crystal & symmetry & case & functional & result & measured \\
\hline
Ca2CrReO6 & Fm-3m & - & DFT-r2SCAN & ρ$_{calc}$ 6.03 g cm⁻³; E$_{compound}$ − E$_{competing}$ phases 69 meV/atom; energy of cohesion 5.75 eV atom⁻¹; D(E$_F$) 0.23 per eV per atom & - \\
orthorhombic BiO$_4$V & Cmcm & - & DFT-PBE & ρ$_{calc}$ 7.33 g cm⁻³; E$_{compound}$ − E$_{competing}$ phases 180 meV/atom; energy of cohesion 5.20 eV atom⁻¹; D(E$_F$) 0.04 per eV per atom & BiO4V (pucherite, Pbcn): density = 6.63 g/cm³ (calculated from unit cell, X-ray) \\
tetragonal PdTeV & I$\bar{4}$m2 & - & DFT-r2SCAN & ρ$_{calc}$ 7.45 g cm⁻³; E$_{compound}$ − E$_{competing}$ phases 330 meV/atom; energy of cohesion 3.84 eV atom⁻¹; D(E$_F$) 0.49 per eV per atom & - \\
tetragonal KLaSe$_2$ & P4/mmm & no spin & DFT-r2SCAN & ρ$_{calc}$ 4.89 g cm⁻³; energy of cohesion 4.34 eV atom⁻¹ & - \\
monoclinic Cl$_3$MoS & C2/c & - & r2SCAN+U+rVV10 & ρ$_{calc}$ 3.25 g cm⁻³; E$_{compound}$ − E$_{competing}$ phases 147 meV/atom & - \\
monoclinic F$_5$Li$_3$Mn & Cc & - & DFT-PBE & ρ$_{calc}$ 2.71 g cm⁻³; E$_{compound}$ − E$_{competing}$ phases 54 meV/atom; energy of cohesion 4.30 eV atom⁻¹ & - \\
rhombohedral GdKO$_2$ & R$\bar{3}$m & - & DFT-r2SCAN & ρ$_{calc}$ 5.70 g cm⁻³; E$_{compound}$ − E$_{competing}$ phases -153 meV/atom; energy of cohesion 5.56 eV atom⁻¹ & density = 5.73 g/cm³ (α-NaFeO2 type, X-ray density) \\
rhombohedral CuNaNb$_2$O$_6$ & R3 & - & DFT-r2SCAN & ρ$_{calc}$ 5.34 g cm⁻³; E$_{compound}$ − E$_{competing}$ phases 74 meV/atom; energy of cohesion 5.88 eV atom⁻¹ & - \\
tetragonal F$_6$NiPdRb$_2$ & P4/mmm & - & r2SCAN+U & ρ$_{calc}$ 5.07 g cm⁻³; E$_{compound}$ − E$_{competing}$ phases 3 meV/atom & - \\
rhombohedral Li$_2$O$_3$Re & R$\bar{3}$c & - & DFT-r2SCAN & ρ$_{calc}$ 7.82 g cm⁻³; E$_{compound}$ − E$_{competing}$ phases 109 meV/atom; energy of cohesion 5.02 eV atom⁻¹ & - \\
V2O3(OH) & Pm & - & r2SCAN+U+rVV10 & ρ$_{calc}$ 4.44 g cm⁻³; D(E$_F$) 0.083 per eV per atom & - \\
triclinic Br$_6$TiV & P1 & - & r2SCAN+U+rVV10 & ρ$_{calc}$ 4.25 g cm⁻³; E$_{compound}$ − E$_{competing}$ phases 3 meV/atom & - \\